Simulation summary

According to DFT (PBEsol), Ti3N2 (R-3c) has a D(E) averaged from about 0.4 eV below to about 0.4 eV above E_F of 0.495 states/eV per atom.
According to LAK, a neutral H interstitial defect (H_i) in Ti2CSn MAX phase (P6_3/mmc) (32-atom supercell) has a D(E) averaged from about 0.4 eV below to about 0.4 eV above E_F of 0.419 states/eV per atom.
At the r2SCAN meta-GGA level, YAuSn (P6_3mc) shows a D(E) averaged from about 0.4 eV below to about 0.4 eV above E_F of 0.211 states/eV per atom.
According to PW91, L11 NiCu (remark: doubtful) has a D(E) averaged from about 0.4 eV below to about 0.4 eV above E_F of 0.901 states/eV per atom, an electron spin polarization in an energy window around E_F of -23.68 % and a largest single-site spin moment (m_max) of 0.221 Bohr magnetons.
At the r²SCAN+SOC level, a neutral Ti vacancy in ZrTiSi4 (Amm2) (30-atom cell) shows a D(E) averaged from about 0.4 eV below to about 0.4 eV above E_F of 0.240 states/eV per atom.
At the DFT (PBE) level, Co replacing Fe (Co_Fe) in FePtNi (P3m1) (doped with 11.1% cobalt and biaxially strained by -1% in the (0001) plane) shows a D(E) averaged from about 0.4 eV below to about 0.4 eV above E_F of 0.979 states/eV per atom, an electron spin polarization in an energy window around E_F of -54.81 %, a total magnetization of the cell of 32.77 Bohr magnetons and a largest single-site spin moment (m_max) of 2.834 Bohr magnetons.
According to DFT (PBE), Pt (Fm-3m) (remark: doubtful) has a D(E) averaged from about 0.4 eV below to about 0.4 eV above E_F of 1.507 states/eV per atom.
According to r2SCAN meta-GGA, Nb replacing Ta (Nb_Ta) in Hf2TaWC3 (R3m) (1 out of 4) has a D(E) averaged from about 0.4 eV below to about 0.4 eV above E_F of 0.436 states/eV per atom.
At the revTPSS level, Sb replacing Si (Sb_Si) in AlTaCSi (R3m) (1 out of 7) shows a D(E) averaged from about 0.4 eV below to about 0.4 eV above E_F of 0.282 states/eV per atom.
At the DFT (PBE) level, Zr2Ta3 (R-3m) shows a D(E) averaged from about 0.4 eV below to about 0.4 eV above E_F of 1.507 states/eV per atom.
According to rev-vdW-DF2, Sn replacing As (Sn_As) in Ag3AsO4 (P-43n) (1 out of 4) (remark: doubtful) has a D(E) averaged from about 0.4 eV below to about 0.4 eV above E_F of 0.232 states/eV per atom.
According to revTPSS, Sn replacing Si (Sn_Si) in PdSi (P2_13) (1 out of 16) has a D(E) averaged from about 0.4 eV below to about 0.4 eV above E_F of 0.378 states/eV per atom.
At the r2SCAN meta-GGA level, a neutral La antisite on the Zn site (La_Zn) in La2Pd2ZnSn (Pc) (24-atom supercell) shows a D(E) averaged from about 0.4 eV below to about 0.4 eV above E_F of 0.616 states/eV per atom.
According to DFT (PBEsol), CuZnSe2 (R3m) has a D(E) averaged from about 0.4 eV below to about 0.4 eV above E_F of 0.480 states/eV per atom.
At the r2SCAN meta-GGA level, As replacing Sn (As_Sn) (site 1 of 2) in GeSi2C2Sn (P3m1) (doped with 25% arsenic) shows a D(E) averaged from about 0.4 eV below to about 0.4 eV above E_F of 0.123 states/eV per atom.
At the PBE+D3(BJ) level, AlGaCO (Pm) shows a D(E) averaged from about 0.4 eV below to about 0.4 eV above E_F of 0.110 states/eV per atom and an enthalpy of mixing ΔH_mix from the R3m end members Ga2CO and Al2CO of -11.10 meV per atom.
According to DFT (PBE), P substituting for C in Zr5C2N3 (R-3m) (25% P) has a D(E) averaged from about 0.4 eV below to about 0.4 eV above E_F of 0.297 states/eV per atom.
At the SCAN level, a neutral Se vacancy (next to 3 Ta) in TaMoSe4 (P-6m2) (24-atom cell) (remark: doubtful: the average over energy may be far from the value at the Fermi level itself, and can even change the other way) shows a D(E) averaged from about 0.4 eV below to about 0.4 eV above E_F of 0.308 states/eV per atom.
According to r2SCAN meta-GGA, a neutral In-site vacancy (V_In) (site 1 of 2) in Ni6In2BiSb (P2) (30-atom supercell) has a D(E) averaged from about 0.4 eV below to about 0.4 eV above E_F of 0.636 states/eV per atom.
At the DFT (PBEsol) level, a 2D slab of V2TaNbAs4Br4 shows a D(E) averaged from about 0.4 eV below to about 0.4 eV above E_F of 0.672 states/eV per atom, an electron spin polarization in an energy window around E_F of -9.05 %, a largest single-site spin moment (m_max) of 0.641 Bohr magnetons and an alloy formation energy referenced to the corresponding VNbAs2Br2 and VTaAs2Br2 sheets of -1.040 meV per atom.
At the PBE+D3(BJ) level, a neutral Li antisite on the Ti site (Li_Ti) (site 2 of 2) in LiTi3S6 (P-3m1) (30-atom supercell) shows a D(E) averaged from about 0.4 eV below to about 0.4 eV above E_F of 0.309 states/eV per atom.
According to rev-vdW-DF2, In substituting for Pb in PbSnS3 (R3m) (under +0.8% of biaxial strain in the (0001) plane (on the ordered crystal's own axes), 25% In) has a D(E) averaged from about 0.4 eV below to about 0.4 eV above E_F of 0.243 states/eV per atom.
According to DFT (PBE), Nb replacing W (Nb_W) in C11b WSi2 (1 out of 9) has a D(E) averaged from about 0.4 eV below to about 0.4 eV above E_F of 0.172 states/eV per atom.
According to DFT (PBEsol), Y replacing Th (Y_Th) in ThTc2Si2 (I4/mmm) (1 in every 5, with +1.6% equibiaxial strain parallel to (001) in the ordered crystal's frame) has a D(E) averaged from about 0.4 eV below to about 0.4 eV above E_F of 0.859 states/eV per atom.
At the DFT-LDA level, Li2RhPtGa4 (R-3m) shows a D(E) averaged from about 0.4 eV below to about 0.4 eV above E_F of 0.329 states/eV per atom.
At the DFT (PBEsol) level, Bi replacing Si (Bi_Si) in NbSiC2 (P6_3mc) (1 out of 8) shows a D(E) averaged from about 0.4 eV below to about 0.4 eV above E_F of 0.375 states/eV per atom.
At the r2SCAN meta-GGA level, N substituting for C (next to 2 Mo, 1 Nb and 3 Zr) in Zr2NbMoC4 (P-1) (1 in 16) shows a D(E) averaged from about 0.4 eV below to about 0.4 eV above E_F of 0.322 states/eV per atom.
At the DFT (PBE) level, neutral interstitial Si (Si_i) in HfTaSi2 (R-3m) (28-atom supercell) shows a D(E) averaged from about 0.4 eV below to about 0.4 eV above E_F of 0.474 states/eV per atom.
At the optB88-vdW level, a neutral Se-site vacancy (V_Se) (site 2 of 3) in Hf4S2Se3Te3 (P3m1) (36-atom supercell) shows a D(E) averaged from about 0.4 eV below to about 0.4 eV above E_F of 0.290 states/eV per atom.
At the DFT-LDA level, Fe3Ni (Fm-3m) shows a D(E) averaged from about 0.4 eV below to about 0.4 eV above E_F of 1.169 states/eV per atom, an electron spin polarization in an energy window around E_F of -48.43 % and a largest single-site spin moment (m_max) of 2.634 Bohr magnetons.
According to BLYP, a neutral H interstitial defect (H_i) in θ-TaN (36-atom supercell) has a D(E) averaged from about 0.4 eV below to about 0.4 eV above E_F of 0.067 states/eV per atom.
According to DFT (PBEsol), a neutral O interstitial defect (O_i) in C11b Hf2Cu (27-atom supercell) has a D(E) averaged from about 0.4 eV below to about 0.4 eV above E_F of 0.587 states/eV per atom.